Compound & Symmetry & Case & Theory & Result \\
\hline
ordered CdSe₀.₄Te₀.₆ & #44 & - & HSE06 & a-axis length 4.526 Å; b lattice parameter 22.62 Å; lattice constant c 6.383 Å; crystallographic density D_x 5.605 g cm⁻³; average nearest-neighbour interatomic distance 2.718 Å; minimum nearest-neighbour distance 2.660 Å \\
ordered Ge₁.₅Si₁.₅N₄ & #146 & In atom occupying a Ge lattice site, 1/6 substitution & r2SCAN & a-axis length 9.486 Å; lattice constant c 5.787 Å; ⟨d_NN⟩ (dopant site, 4-fold coordination) 2.064 Å; lattice volume change on a per-atom basis 3.596 % \\